compound  space group  functional  remark  mixing energy relative to Mn3CdGe2 and Re3CdGe2 in the P6/mmm structure [meV atom⁻¹]
MnRe5Cd2Ge4  Cmmm, #65  r2SCAN+rVV10  not the ground state; doubtful: the cell and its end members may not have kept one structure  -24.89